Calculated properties

NiAl in Pm-3m, Y solute, element-rich limits at μi = μi(pure element) or where a vacancy formation energy reaches zero, other compounds neglected by RPBE on r2SCAN geometries (remark: the same calculation in r2SCAN missed its lab check; may not be converged with the cell's size; this route is in doubt) -> Ni-rich equilibrium activation enthalpy of diffusion via V_Ni, with its most stable site as the zero of energy 5.89 eV, Q (V_Ni mechanism, equilibrium, Al-rich, from the most stable site) 2.77 eV
Ni2Si in Pnma, Zr solute, element-rich limits at μi = μi(pure element) or where a vacancy formation energy reaches zero, other compounds neglected by PBEsol on r2SCAN geometries (remark: the same calculation in r2SCAN missed its lab check; this route is in doubt) -> Ni-rich equilibrium activation enthalpy of diffusion via V_Ni, with its most stable site as the zero of energy 4.20 eV, Q (V_Ni mechanism, equilibrium, Si-rich, from the most stable site) 1.71 eV
Ni3Si in Pm-3m, Ga solute, element-rich limits at μi = μi(pure element) or where a vacancy formation energy reaches zero, other compounds neglected by PBEsol on r2SCAN geometries (remark: the same calculation in r2SCAN missed its lab check; this route is in doubt) -> Ni-rich equilibrium activation enthalpy of diffusion via V_Ni, with its most stable site as the zero of energy 4.07 eV, Q (V_Ni mechanism, equilibrium, Si-rich, from the most stable site) 1.87 eV